DFT results

Q: What does DFT (PBE) give for SnTl2Cl6 (Fm-3m, #225)?
A: The calculated smallest direct gap is 2.453 eV.